Simulation summary

CaPtSn (Pnma), r2SCAN structure, axes b < a < c
functional: r2SCAN + Boltzmann transport with a constant mean free path
remark: this method missed its lab check; the mean Hall coefficient's sign depends on the scattering that is assumed; the bands' parts of the mean Hall coefficient nearly cancel, so unequal scattering could change even its sign
ordinary RH (B ∥ a, B → 0, 295 K): 2.45 ×10⁻¹⁰ m³/C
ordinary Hall coefficient for B ∥ b and ωcτ ≪ 1 at 295 K (RH < 0 for electrons): -2.30 ×10⁻¹⁰ m³/C
low-field ordinary RH (295 K, H ∥ c): -4.03 ×10⁻¹⁰ m³/C
directionally averaged low-field Hall coefficient R0 at T = 295 K: -1.29 ×10⁻¹⁰ m³/C

amorphous In-Ga-Zn oxide (In:Ga:Zn = 1:3:6), Ga atom (neighbours O at 1.78, 1.78 and 1.86 Å; nearest metal Zn at 3.03 Å; 1.82 Å from the defect) with the most spin in its sphere at an O vacancy (charge +1; the missing O was bonded to 1 Ga and 3 Zn; nearest metals Ga at 1.8 Å, Zn at 1.9 Å, Zn at 2.1 Å, Zn at 2.6 Å and Zn at 3.3 Å)
functional: LAK on r2SCAN geometries
remark: not checked against measurements; a learned potential made the glass; the isotropic part lacks core polarization; this form is never the stable one in HSE06
isotropic component of the ⁶⁹Ga hyperfine coupling tensor: 555 MHz
⁶⁹Ga principal HFCC (smallest in magnitude): 509 MHz
gallium-69 principal hyperfine parameter A of intermediate magnitude: 513 MHz
⁶⁹Ga HFC tensor principal value of greatest magnitude: 643 MHz

gas-phase TS for protolytic formation of SiHI2OCHO from SiH2I2 and HCOOH with release of H2, singlet path
functional: ωB97X-D3(BJ)
incipient H–H bond length: 1.01 Å
Mayer bond order of the nascent H–H bond: 0.41

vacant O site in amorphous Ga–Zn oxide (Ga:Zn = 1:5), 150-atom sample no. 7, Fermi level at the conduction band minimum, against ½O2
functional: HSE06 (relaxed in HSE06)
remark: a learned potential made the glass; not checked against measurements
E_f at the most stable site (q = 0): 2.68 eV

I⁻ + CF2Cl⁺ ion-pair channel of gas-phase CF2ClI under electron impact
functional: B2GP-PLYP-D3(BJ)//ωB97X-D3(BJ)
remark: not checked against measurements
minimum energy thermochemically required for the reaction at 0 K: 7.59 eV

otherwise clean Si0.5Ge0.5(001)(2×1) of an unrelaxed epilayer lattice-locked to silicon, −2.0% biaxial strain, reaction Cl* + H* → HCl(g) (recombinative desorption) at neighbouring atoms of two dimers in one row (Si-Cl and Si-H), 2.36 nm² cell
functional: r2SCAN+rVV10
remark: one random arrangement of the alloy; the saddle may be that of another motion
zero-point correction to the activation barrier: -0.05 eV

bare Ru(0001) versus dried amorphous SiO2, with strained, exposed Si and 1.4 free OH per nm², initial uptake of tricarbonyl(trimethylenemethane)ruthenium with no inhibitor, precursor at 10 Pa
functional: transition-state theory on r2SCAN+rVV10 (no better than guessing on published processes)
remark: this method missed its lab check on sticking probabilities; first steps on ideal surfaces, not a film's selectivity; one patch of a glass that a learned potential made; the limits are for a further step that takes 1 s or no time; the slab has a lower form; this approach missed its lab check on selectivity; uptake on Ru(0001) may be too high; uptake on dried SiO2 is rough
lower limit of log10 of the uptake rate on Ru(0001) over that on dried SiO2 (250 °C): 7.6
lower limit of log10 of the uptake rate on Ru(0001) over that on dried SiO2 (350 °C): 7.2
upper limit of log10 of the uptake rate on Ru(0001) over that on dried SiO2 (250 °C): 10.7
upper limit of log10 of the uptake rate on Ru(0001) over that on dried SiO2 (350 °C): 11.8

polar orthorhombic (Pca21) HfO2 with Te on 6.25% of the cation sites, stress-free, one quasi-random Hf30Te2O64 cell
functional: DFT (LDA)
remark: not checked against measurements
a-axis lattice parameter: 5.204 Å
b-axis lattice constant: 4.996 Å
c lattice parameter: 5.010 Å

the gas-phase reaction SiMe3(NC4H8) → SiMe3 + NC4H8, NC4H8: pyrrolidino
functional: a collision-limit estimate on r2SCAN-D4//PBE0-D3(BJ)
remark: not checked against measurements
upper-bound log10 k(p→∞) at 200 °C, with k in s⁻¹: -19.6
upper-bound log10 k(p→∞) at 300 °C, with k in s⁻¹: -12.7
upper-bound log10 k(p→∞) at 400 °C, with k in s⁻¹: -7.9

reaction TaCp(CO)* → Ta(Cp)* + CO* on N-terminated ε-TaN(10-11)
functional: harmonic transition-state theory on rev-vdW-DF2
remark: this method missed its lab check on barriers; an earlier saddle may be higher
log₁₀ of the forward rate constant kf (s⁻¹) at 200 °C: -1.1
log₁₀ of the forward rate constant kf (s⁻¹) at 300 °C: 1.4
log₁₀ of the forward rate constant kf (s⁻¹) at 400 °C: 3.3
log10 of the reverse rate coefficient in s⁻¹ per surface site at 300 °C, for unit coverages of the reacting species: 10.3

SiGe (F-43m) with N on 3.7% of the Ge sites (8.7×10²⁰ cm⁻³), ordered alloy, periodic array of neutral dopants, at the undoped r2SCAN lattice, site symmetry 3m, no spin-orbit coupling
functional: DFT (r2SCAN)
remark: not checked against measurements; another form is close in energy, and other methods may prefer it; one dopant per cell can't show mixed charge states
number of itinerant carriers in the host bands per dopant: 0.00

α-Al2O3, carbon interstitial (C(i)), net spin 1 μB at charge +1 and 0 μB at charge 0, in a metastable form at charge 0
functional: hybrid DFT (HSE06)
remark: one charge is never the lowest (negative U); one vibration describes it poorly; such barriers missed their lab check, and real ones can be far lower
Eb,n (classical, CC diagram, q = +1 before capture): 0.34 eV
ΔEb for e⁻ capture (Marcus), initial charge state +1: 0.14 eV
classical hole-capture energy barrier from the crossing of the configuration-coordinate curves, initial charge 0: 2.14 eV
Eb (Marcus), hole capture, q = 0: 0.28 eV